Computed values

| compound | space group | case | functional | remark | result |
|---|---|---|---|---|---|
| Si | Fd-3m | recoiling Si atom, bonded to 4 Si, 144-atom cell at 0 K, kicked along [-0.04 -0.73 1], 35° from pointing at a bonded neighbour, on a line that passes 0.6 Å from the Si atom 3.8 Å ahead, one trajectory after a recoil of 27.1 eV | PBEsol on r2SCAN geometries | not checked against measurements | potential energy over the perfect crystal's (at the trajectory's highest frame) 19.57 eV |
| Al2O3 | - | PKA on the O sublattice, corundum structure, bonded to 4 Al, 190-atom cell at 0 K, kicked about 3° off [-1010], 48° from pointing at a bonded neighbour, on a line that passes 0.1 Å from the O atom 2.5 Å ahead, one trajectory after a recoil of 22.6 eV | r2SCAN molecular dynamics | - | potential energy over the perfect crystal's (at 2.73 fs) 2.04 eV; potential energy over the perfect crystal's (at 4.1 fs) 4.63 eV; potential energy over the perfect crystal's (at 5.51 fs) 7.90 eV; potential energy over the perfect crystal's (at 8.67 fs) 12.80 eV; potential energy over the perfect crystal's (at 12.81 fs) 12.69 eV; potential energy over the perfect crystal's (at 19.51 fs) 13.35 eV |